Computed values

Crystal  Symmetry  System  Method  Remark  Result
zinc-blende GeSi  F-43m  P on Si's site, ordered model, charge +1, no free-carrier scattering, 1e20 defects/cm³  HSE06 (partly with r2SCAN force constants) + T-matrix and Boltzmann transport  the same calculation in r2SCAN missed its lab check on dopants that give free carriers; the real, disordered material conducts heat much less well  lattice thermal conductivity at 300 K (with only the defect's mass change) 132 W/(m K); lattice thermal conductivity at 300 K (with only the defect's force-constant change) 121 W/(m K)
4H-silicon carbide  -  Fe interstitial defect, 4H polytype, neutral, 2 unpaired electrons, 1e20 defects/cm³, averaged over directions  HSE06 (partly with r2SCAN force constants) + T-matrix and Boltzmann transport  the same calculation in r2SCAN missed its lab check; leaves out scattering by the defect's spin or reorientation; from a small supercell, whose images affect the defect strongly  lattice thermal conductivity at 300 K (free paths limited by boundaries to 20 nm) 22.9 W/(m K); lattice thermal conductivity at 300 K (free paths limited by boundaries to 100 nm) 43.9 W/(m K); lattice thermal conductivity at 300 K (free paths limited by boundaries to 1000 nm) 70.0 W/(m K)
cubic gallium(III) arsenide  -  substitutional Sb on the Ga site, neutral, 1e20 defects/cm³  r2SCAN + T-matrix and Boltzmann transport  this method missed its lab check; rough, as its electronic state depends on the k-points  lattice thermal conductivity at 300 K (free paths limited by boundaries to 20 nm) 5.21 W/(m K); lattice thermal conductivity at 300 K (free paths limited by boundaries to 100 nm) 8.97 W/(m K); lattice thermal conductivity at 300 K (free paths limited by boundaries to 1000 nm) 12.1 W/(m K)
cubic aluminum arsenide  -  Zn interstitial defect, charge +2, no free-carrier scattering  HSE06 (partly with r2SCAN force constants) + T-matrix and Boltzmann transport  the same calculation in r2SCAN missed its lab check on dopants that give free carriers; the defect's scattering is probably a little low  lattice thermal conductivity at 300 K (1e17 defects/cm³) 99.8 W/(m K); lattice thermal conductivity at 300 K (1e18 defects/cm³) 97.1 W/(m K); lattice thermal conductivity at 300 K (1e19 defects/cm³) 78.8 W/(m K); lattice thermal conductivity at 300 K (1e20 defects/cm³) 38.3 W/(m K); lattice thermal conductivity at 300 K (1e21 defects/cm³) 14.6 W/(m K)
α-gallium(III) nitride  -  substitutional Cr on the Ga site, charge +1, 2 unpaired electrons, no free-carrier scattering, 1e20 defects/cm³  r2SCAN + T-matrix and Boltzmann transport  this method missed its lab check on dopants that give free carriers; the defect's scattering is probably a little low; leaves out scattering by the defect's spin or reorientation; the change in the bonds probably reaches beyond the atoms calculated  lattice thermal conductivity at 300 K (perpendicular to c) 190 W/(m K); lattice thermal conductivity at 300 K (along c) 187 W/(m K)
zinc-blende indium(III) phosphide  F$\bar{4}$3m, no. 216  substitutional O on the P site, charge +1, no free-carrier scattering, 1e20 defects/cm³  PBEsol (partly with r2SCAN force constants) + T-matrix and Boltzmann transport  the same calculation in r2SCAN missed its lab check on dopants that give free carriers; the defect's scattering is probably a little low; the change in the bonds probably reaches beyond the atoms calculated  lattice thermal conductivity at 300 K (with only the defect's force-constant change) 34.0 W/(m K)
ZnInGaO4  R3m  Pt on In's site, ordered model, charge +1, no free-carrier scattering, averaged over directions  HSE06 (partly with r2SCAN force constants) + T-matrix and Boltzmann transport  the same calculation in r2SCAN missed its lab check on dopants that give free carriers; the defect's scattering is probably a little low; the real, disordered material conducts heat much less well  lattice thermal conductivity at 300 K (1e17 defects/cm³) 25.4 W/(m K); lattice thermal conductivity at 300 K (1e18 defects/cm³) 25.4 W/(m K); lattice thermal conductivity at 300 K (1e19 defects/cm³) 25.1 W/(m K); lattice thermal conductivity at 300 K (1e20 defects/cm³) 23.1 W/(m K); lattice thermal conductivity at 300 K (1e21 defects/cm³) 15.7 W/(m K)
cassiterite (stannic oxide)  -  substitutional As on the Sn site, charge +1, no free-carrier scattering, averaged over directions  r2SCAN + T-matrix and Boltzmann transport  this method missed its lab check on dopants that give free carriers; the defect's scattering is probably a little low  lattice thermal conductivity at 300 K (1e17 defects/cm³) 47.1 W/(m K); lattice thermal conductivity at 300 K (1e18 defects/cm³) 47.0 W/(m K); lattice thermal conductivity at 300 K (1e19 defects/cm³) 46.3 W/(m K); lattice thermal conductivity at 300 K (1e20 defects/cm³) 40.3 W/(m K); lattice thermal conductivity at 300 K (1e21 defects/cm³) 23.9 W/(m K)
cubic boron nitride  -  Al interstitial defect, charge +3, no free-carrier scattering, 1e20 defects/cm³  r2SCAN + T-matrix and Boltzmann transport  this method missed its lab check on dopants that give free carriers; the defect's scattering is probably a little low  lattice thermal conductivity at 300 K (free paths limited by boundaries to 20 nm) 43.8 W/(m K); lattice thermal conductivity at 300 K (free paths limited by boundaries to 100 nm) 86.5 W/(m K); lattice thermal conductivity at 300 K (free paths limited by boundaries to 1000 nm) 152 W/(m K)
wurtzite aluminum nitride  P6$_{3}$mc, no. 186  substitutional Ga on the Al site, neutral, 1e20 defects/cm³, averaged over directions  HSE06 (partly with r2SCAN force constants) + T-matrix and Boltzmann transport  the same calculation in r2SCAN missed its lab check  lattice thermal conductivity at 300 K (free paths limited by boundaries to 20 nm) 30.7 W/(m K); lattice thermal conductivity at 300 K (free paths limited by boundaries to 100 nm) 66.2 W/(m K); lattice thermal conductivity at 300 K (free paths limited by boundaries to 1000 nm) 114 W/(m K)
β-silicon nitride  -  substitutional P on the Si site, charge +1, no free-carrier scattering, averaged over directions  r2SCAN + T-matrix and Boltzmann transport  this method missed its lab check on dopants that give free carriers; the defect's scattering is probably a little low; this method makes the pure crystal's conductivity far too high  lattice thermal conductivity at 300 K (1e17 defects/cm³) 205 W/(m K); lattice thermal conductivity at 300 K (1e18 defects/cm³) 205 W/(m K); lattice thermal conductivity at 300 K (1e19 defects/cm³) 203 W/(m K); lattice thermal conductivity at 300 K (1e20 defects/cm³) 188 W/(m K); lattice thermal conductivity at 300 K (1e21 defects/cm³) 129 W/(m K)
alpha-Al2O3  R-3c  Co on Al's site, neutral, 1e20 defects/cm³  HSE06 (partly with r2SCAN force constants) + T-matrix and Boltzmann transport  the same calculation in r2SCAN missed its lab check  lattice thermal conductivity at 300 K (perpendicular to c) 34.5 W/(m K); lattice thermal conductivity at 300 K (along c) 36.1 W/(m K)
diamond (carbon)  -  substitutional I atom, charge +1, no free-carrier scattering  HSE06 (partly with r2SCAN force constants) + T-matrix and Boltzmann transport  the same calculation in r2SCAN missed its lab check on dopants that give free carriers; rough, as it's largely extrapolated to long waves; from a small supercell, whose images affect the defect strongly; the force constants are rough  lattice thermal conductivity at 300 K (1e21 defects/cm³) 92.1 W/(m K)
monoclinic gallium(III) oxide  -  substitutional Ta on the Ga site, octahedral Ga site, charge +2, no free-carrier scattering, 1e20 defects/cm³, averaged over directions  HSE06 (partly with r2SCAN force constants) + T-matrix and Boltzmann transport  the same calculation in r2SCAN missed its lab check on dopants that give free carriers  lattice thermal conductivity at 300 K (with only the defect's mass change) 14.0 W/(m K)